{"compound": "Cu2Se", "space_group": "P4212, tetragonal", "system": "element: Cu, temperature: 600, vacancies: 0", "method": "PET-MAD corrected by r2SCAN, by classical dynamics", "remark": "an upper limit", "log D_tr (or upper bound) for Cu in the ideal lattice at T = 600 K [log₁₀ of cm²/s]": -5.16}
{"compound": "Cu6Te3S", "space_group": "R3c", "system": "element: Cu, temperature: 600, vacancies: 0", "method": "PET-MAD corrected by r2SCAN+rVV10, by classical dynamics", "log D_tr (or upper bound) for Cu in the ideal lattice at T = 600 K [log₁₀ of cm²/s]": -5.19, "activation energy for Cu diffusion in the perfect crystal from MD with a DFT-corrected potential [eV]": 0.23}
{"compound": "Cu7S4", "space_group": "Pnma, orthorhombic", "system": "element: Cu, temperature: 600, vacancies: 0", "method": "PET-MAD corrected by r2SCAN+rVV10, by classical dynamics", "log D_tr (or upper bound) for Cu in the ideal lattice at T = 600 K [log₁₀ of cm²/s]": -5.31, "activation energy for Cu diffusion in the perfect crystal from MD with a DFT-corrected potential [eV]": 0.23}
{"compound": "Cu11Se6", "space_group": "P-1, triclinic", "system": "element: Cu, temperature: 600, vacancies: 0", "method": "PET-MAD corrected by r2SCAN, by classical dynamics", "log D_tr (or upper bound) for Cu in the ideal lattice at T = 600 K [log₁₀ of cm²/s]": -5.46}
{"compound": "CuTi3S6", "space_group": "P-31m", "system": "element: Cu, temperature: 600, vacancies: 0", "method": "PET-MAD corrected by r2SCAN, by classical dynamics", "log D_tr (or upper bound) for Cu in the ideal lattice at T = 600 K [log₁₀ of cm²/s]": -5.16, "activation energy for Cu diffusion in the perfect crystal from MD with a DFT-corrected potential [eV]": 0.25}
{"compound": "Cu2S", "space_group": "Cmcm", "system": "element: Cu, temperature: 600, vacancies: 0", "method": "PET-MAD corrected by r2SCAN, by classical dynamics", "log D_tr (or upper bound) for Cu in the ideal lattice at T = 600 K [log₁₀ of cm²/s]": -5.04, "activation energy for Cu diffusion in the perfect crystal from MD with a DFT-corrected potential [eV]": 0.20}
{"compound": "NaCu5S3", "space_group": "Cmcm, orthorhombic", "system": "element: Cu, temperature: 600, vacancies: 0", "method": "PET-MAD corrected by r2SCAN, by classical dynamics", "log D_tr (or upper bound) for Cu in the ideal lattice at T = 600 K [log₁₀ of cm²/s]": -5.24, "log σ_ion (or upper bound) for Cu in the ideal lattice from DFT-corrected MLIP MD at T = 600 K [S/cm]": 0.09, "activation energy for Cu diffusion in the perfect crystal from MD with a DFT-corrected potential [eV]": 0.16}